Computed values

Task: estimate the r²SCAN result for NbMo14Cr (No. 123).
Answer: imaginary part of the interband dielectric function at 0.5 eV 26, imaginary part of the interband dielectric function at 0.75 eV 21, imaginary part of the interband dielectric function at 1 eV 22, imaginary part of the interband dielectric function at 1.25 eV 23, imaginary part of the interband dielectric function at 1.5 eV 29 and imaginary part of the interband dielectric function at 2 eV 33

Q: What does HSE06 give for CaHgF5 (No. 15)?
A: The max. abs. magnetic moment per Hg atom (within atomic spheres) is 0.37 Bohr magnetons and the max. abs. magnetic moment per F atom (within atomic spheres) is 0.17 Bohr magnetons.

Task: estimate the r²SCAN result for CaCuGa4 (No. 63).
Answer: Vzz at the Ca nucleus 1.45 ×10²¹ V/m², ηQ(Ca) 0.10, magnitude of the Ca quadrupole coupling constant 1.43 MHz, highest nuclear quadrupole resonance frequency of calcium 0.306 MHz, Vzz at the Cu nucleus -0.15 ×10²¹ V/m² and ηQ(Cu) 0.80

Task: estimate the r²SCAN result for BaMnCoP2 (I-4m2).
Answer: net spin moment 0.4 μB/atom

Q: What does r²SCAN give for CaRhPtSi2 (I-4m2)?
A: The absorption cross section per unit volume of a small sphere in water from 400 to 700 nm is 23 μm²/μm³ and the absorption cross section per unit volume of a small sphere in water from 700 to 1350 nm is 5.3 μm²/μm³.

Q: What does r2SCAN+rVV10 give for C6H6Br3N (P21/m)?
A: The bromine 4p occupation number per atom is 5.2 and the barycentre of the filled part of the Br 4p band referenced to the valence band edge Ev is -1.73 eV.

Task: estimate the r²SCAN result for titanium diphosphide (No. 129).
Answer: imaginary part of the interband dielectric function at 0.5 eV 26, imaginary part of the interband dielectric function at 0.75 eV 21, imaginary part of the interband dielectric function at 1 eV 18, imaginary part of the interband dielectric function at 1.25 eV 20, imaginary part of the interband dielectric function at 1.5 eV 27 and imaginary part of the interband dielectric function at 2 eV 27

Q: What does r²SCAN give for BaSrGaSi (No. 38)?
A: The Vzz at the Ba nucleus is 2.93 ×10²¹ V/m², the ηQ(Ba) is 0.25, the magnitude of the Ba quadrupole coupling constant is 16.7 MHz, the highest nuclear quadrupole resonance frequency of barium is 8.46 MHz, the Vzz at the Sr nucleus is -3.10 ×10²¹ V/m² and the ηQ(Sr) is 0.57.

Task: estimate the r²SCAN result for ZrMnRu2 (No. 123).
Answer: magnetization 0.66 T and spin polarization ratio at the Fermi level 49 %

Task: estimate the r2SCAN+rVV10 result for LuAuS2 (No. 194).
Answer: distance to the convex hull 56 meV/atom, cohesive energy (E_coh) 5.06 eV atom⁻¹, D_calc 7.36 g/cm³ and ΔEf with SOC -1.410 eV atom⁻¹

Q: What does r²SCAN give for TiIrPdAl (No. 119)?
A: The real part of the dielectric function at 633 nm is 8.8 and the imaginary part of the dielectric function at 633 nm is 22.

Task: estimate the r²SCAN result for Mg5Rh4Ir (No. 123).
Answer: absorption cross section per unit volume of a small sphere in water from 400 to 700 nm 27 μm²/μm³ and absorption cross section per unit volume of a small sphere in water from 700 to 1350 nm 4.4 μm²/μm³